At the r²SCAN level, tetragonal NbV$_4$Pd$_5$ in P4/mmm, tetragonal shows a ΔE$_f$ of -0.21 eV atom⁻¹.